Simulation summary

HSE06 gives a neutral vacancy on the S sublattice (site 3 of 4) in TlCr5S8 (space group C2/m, monoclinic) (calculated in a cell of 28 atoms) (remark: not the ground state) a calculated max. energy gap near E_F of 0.443 eV, a calculated occupied-unoccupied gap of 0.374 eV, a net spin magnetic moment per cell of 32 μ_B and a largest single-site spin moment (m_max) of 3.381 μ_B. r2SCAN gives a Ru dopant on a Co site (next to 4 Mn and 8 Ni) in MnFeCo2Ni4 (space group P4/mmm, tetragonal) (1 of 8 replaced) an average DOS within approximately ±0.4 eV of the Fermi level of 0.625 states/eV per atom, a spin polarisation in the vicinity of the Fermi level of -38.21 % and a largest single-site spin moment (m_max) of 3.495 μ_B. EAM (force field) gives Ni2CuAg5Al2 (space group Pm, monoclinic) a Hill shear modulus of 35.43 GPa, an E_Hill of 96.51 GPa, a largest normal-mode wavenumber at the simulation cell's Brillouin-zone center of 293.5 cm⁻¹, an alloy formation enthalpy from the R3m parent compounds NiCu3Al and NiAg3Al of 15.92 meV atom⁻¹, a Poisson's ratio from the Hill-averaged bulk and shear moduli of 0.362 and a longitudinal sound speed in the polycrystalline material of 4.441 km/s. mBEEF gives MgHfCuZn (space group F-43m) (remark: doubtful: it includes the strain energy of another functional's geometry) an E_form of -0.20 eV atom⁻¹. r2SCAN predicts that a neutral Sb-on-Sc antisite (site 2 of 3) in Sc5Sb4Se (space group Immm) (30-atom cell) has a mean radial displacement of the defect's first coordination shell (positive outward) of 0.038 angstrom and a maximum host-atom displacement of 0.081 angstrom. HSE06 predicts that a neutral vacancy on the Sb sublattice in AuAgSb (space group F-43m, cubic) (vs. pure elements, 24 atoms/cell) (remark: doubtful: it includes the strain energy of another functional's geometry) has a defect formation enthalpy ΔH_f of 1.66 eV. PBEsol+DMFT predicts that a neutral S antisite on the Cr site in Cr4NiGaS8 (space group F-43m, cubic) (calculated in a cell of 28 atoms) has a maximum dynamically screened moment of a d shell in the paramagnetic state of 2.998 μ_B and a maximum instantaneous local moment of a d shell of 3.248 μ_B. r2SCAN predicts that Ca2AgGaN(001) (space group P21/m, monoclinic) (22.1 Å slab) has a work function of 2.46 eV. r2SCAN gives a Ga dopant on a Ge site in Ag2GeTe3 (space group Cc, monoclinic) (1 of 6 replaced) a calculated occupied-unoccupied gap of 0.000 eV. r2SCAN+rVV10 predicts that Ge3AsO4F3 (space group R3, rhombohedral) has a lowest photon energy hν with α ≥ 10 μm⁻¹ of 4.443 eV, a reflectivity R(λ = 589 nm) of 9.943 %, a n at 589 nm of 1.921, an imaginary refractive index (589 nm) of 0.000, a n at 193 nm of 2.083 and an imaginary refractive index (193 nm) of 0.778. r2SCAN+D3(BJ) predicts that a S dopant on a Te site (next to 3 In) in In3GaTeSe3 (space group Cm, monoclinic) (1 of 6 replaced) has an a-axis lattice constant of 6.949 angstrom, a cell parameter along the b axis of 4.012 angstrom, a lattice constant c of 33.88 angstrom, a mean dopant-site bond length (CN = 3) of 2.511 angstrom and a relative change in volume per atom of -1.110 %. r2SCAN gives a neutral vacancy on the O sublattice (next to 2 Al) in Ca2AlO4 (space group I4/mmm, tetragonal) (calculated in a cell of 35 atoms) a mean radial displacement of the defect's first coordination shell (positive outward) of 0.140 angstrom and a maximum host-atom displacement of 0.225 angstrom. r2SCAN gives a neutral vacancy on the Au sublattice in MnAu2Al (space group P4/mmm, tetragonal) (calculated in a cell of 32 atoms) (remark: not the ground state) an average DOS within approximately ±0.4 eV of the Fermi level of 0.389 states/eV per atom, a spin polarisation in the vicinity of the Fermi level of -24.30 %, a net spin magnetic moment per cell of 33.91 μ_B and a largest single-site spin moment (m_max) of 4.260 μ_B. optB88-vdW predicts that CaY3Zr2N6(100) (space group C2/m, monoclinic) (21.3 Å slab) has a calculated E_g of 0.00 eV. MACE-MPA-0 (machine-learned potential) gives WPtNi2 (space group I-4m2, tetragonal) a stiffness matrix element C44 of 134.7 GPa, a Poisson's ratio from the Hill-averaged bulk and shear moduli of 0.334, a longitudinal sound speed in the polycrystalline material of 5.142 km/s, a polycrystalline transverse sound velocity of 2.568 km/s and a Debye temperature derived from elastic moduli of 362.3 K. HSE06 predicts that a Cd dopant on a Pd site in SrPdIn (space group Pnma, orthorhombic) (1 of 8 replaced) has an average DOS within approximately ±0.4 eV of the Fermi level of 0.409 states/eV per atom.